MoIr5 [Cmmm] was studied in PET-OMat-S (machine-learned potential), where its incompressibility equals 327 GPa.
CuFe2Si [Fm-3m] was studied in r²SCAN (remark: doubtful), where its V/N equals 11 Å^3/atom.
Within HSE06, Lu2C2N4O [C2/c] (biaxially strained by -1.5% in the (001) plane) is found to have a V/N of 11 Å^3/atom.
UNi4Al [F-43m] (+2% biaxial strain in the (001) plane) was studied in LDA+SOC, where its density of states within about 0.2 eV of the Fermi energy equals 1.308 states/eV per atom, its ΔE vs. the undeformed cell equals 7.089 meV/atom and its half-trace of the in-plane stress tensor (compression negative) equals 4.298 GPa.
AlNiO3 [R3c] was studied in PBEsol (remark: without LO-TO splitting), where its highest optical phonon frequency at Γ equals 673 cm^-1.
Cs3TaSe3Te [Cmc2_1] was studied in r²SCAN, where its m_e* equals 1.00 m_e.
TiWRu3Al3 [Pmm2] was studied in WC, where its density of states within about 0.2 eV of the Fermi energy equals 0.748 states/eV per atom.
Within LAK, ordered Sn0.5Si2.5N4 [Pm] (remark: doubtful: it includes the strain energy of another functional's geometry) is found to have a formation enthalpy of -0.9 eV/atom.
Ta2Ir5RuC4 [I4/mmm] was studied in MACE-MPA-0 (machine-learned potential), where its formation enthalpy equals 0.6 eV/atom.
Within rVV10, C6H3Cl3 [C2/c] (biaxially strained by -0.8% in the (001) plane) is found to have a V/N of 14 Å^3/atom.
Co6CuAg [Pmm2] (at 10 gigapascals) was studied in r²SCAN, where its net spin moment equals 1.4 μ_B/atom.
Within PET-OMat-S (machine-learned potential), Cr2NiAu [P4/mmm] (-1.2% [110] uniaxial strain) is found to have a V/N of 13 Å^3/atom.
Within GW (G₀W₀@HSE06), Mg2SSe [I41/amd] is found to have a calculated min. direct gap of 3.882 eV.
Within optB88-vdW, Ba2SrAl2SnO9 [P-3m1] is found to have a density of states within about 0.4 eV of the Fermi energy of 0.714 states/eV per atom.
Within PBEsol, Tl2GeSe3 [P-1] (+1.5% biaxial strain in the (001) plane, other dimensions held) is found to have an orientationally averaged effective hole mass (harmonic average) of 0.590 m_e, a ΔE vs. the undeformed cell of 1.361 meV/atom and a half-trace of the in-plane stress tensor (compression negative) of 0.573 GPa.
Within HSE06, TaTi3Si2 [Fmm2] (remark: doubtful: it includes the strain energy of another functional's geometry) is found to have a formation enthalpy of -0.7 eV/atom.